Computed values

compound, symmetry, theory, result, experimental value
PX-phase lead titanate, -, HSE06, theoretical direct gap Eg^dir 3.61 eV; theoretical Eg^SOC 3.56 eV; crystal density 6.80 g/cm3; energy above the convex hull of competing phases -18 meV per atom, PbTiO3 (P4mm): density 7.9 g/cm³ (single crystal)
SnCaAs2, I-42d, HSE06+D3, theoretical direct gap Eg^dir 1.26 eV; crystal density 4.70 g/cm3; energy above the convex hull of competing phases 163 meV per atom, -
MgZn2Al2Te6, C2, HSE06, theoretical direct gap Eg^dir 2.51 eV, -
BeZn3Te4, I-42m, HSE06, theoretical direct gap Eg^dir 2.82 eV, -
Sn7Sc6Cl32, P-3, HSE06, theoretical direct gap Eg^dir 3.45 eV; theoretical Eg^SOC 3.39 eV, -
ordered Ge0.125Si0.875, P6_3mc, HSE06, theoretical direct gap Eg^dir 0.77 eV; theoretical Eg^SOC 0.74 eV; crystal density 2.74 g/cm3; energy above the convex hull of competing phases 18 meV per atom, -
GeSi4H2Cl, C2/m, HSE06, theoretical direct gap Eg^dir 2.16 eV; theoretical Eg^SOC 1.88 eV, -
Mg3ZnO4, Pm-3m, HSE06, theoretical direct gap Eg^dir 5.29 eV, -
Ta7AuLi4O22, R-3, r2SCANh, theoretical direct gap Eg^dir 3.08 eV; theoretical Eg^SOC 3.06 eV; crystal density 7.64 g/cm3; energy above the convex hull of competing phases 79 meV per atom, -
CaSb2O6, P63/mcm, HSE06, theoretical direct gap Eg^dir 5.05 eV, -
ilmenite-type nickel titanate, -, HSE06, theoretical direct gap Eg^dir 4.23 eV, -
PdSiO3, R-3, HSE06, theoretical direct gap Eg^dir 3.12 eV, -